When TaW7 [P4/mmm] is calculated with HSE06 hybrid DFT (remark: doubtful: it includes the strain energy of another functional's geometry), the heat of formation is -0.06 eV per atom.
When Sn4GaIn3 [Cmmm] is calculated with r2SCAN meta-GGA, the calculated band-gap energy is 0.00 eV.
We ran DSH on C5H8N4O4 [Cc] (at 4 GPa) and found that its calculated direct band gap is 6.820 eV.
We ran B3LYP on C4O2S4 [P21/c] and found that its calculated direct band gap is 3.984 eV.
We ran r2SCAN+SOC on Sn2Rh3Ba [P6/mmm] ((11-20)-plane biaxial strain: -1%) and found that its DOS near EF (about ±0.2 eV) is 0.321 states/eV per atom and its avg. in-plane stress (+ = tension) is -2.459 GPa.
We ran DFT (PBEsol) on SnSe3 [P4/nmm] (remark: doubtful: it relaxed to a cell whose proportions differ from the given one's by over 8%) and found that its cell volume per atom is 24.3 A^3/atom.
We ran MACE-MPA-0 (machine-learned potential) on CdZn5GeO8 [Immm] and found that its heat of formation is -1.46 eV per atom.
When AlNiTlF6 [P312] is calculated with r2SCAN meta-GGA, the magnetic moment per atom is 0.22 μ_B/atom.
We ran DFT (PBEsol) on AlFeRu2 [Fm-3m] ((110)-plane biaxial strain: +1.6%) (remark: not the ground state) and found that its magnetic moment per atom is 0.76 μ_B/atom.
We ran PET-OMat-S (machine-learned potential) on Be4Hg3S3Te4 [R3m] (remark: without LO-TO splitting) and found that its top zone-centre optical mode is 588 1/cm.
We ran r2SCAN meta-GGA on WCo2Si3 [P-4m2] and found that its calculated band-gap energy is 0.26 eV.
We ran r2SCAN+SOC on Pt3Cu3Rh2 [C222] and found that its DOS near EF (about ±0.2 eV) is 1.116 states/eV per atom.